Task: estimate the r²SCAN+rVV10 result for a freestanding sheet of TiSnSe4 (P21/m) (1 layer).
Answer: E_vac − E_VBM 5.82 eV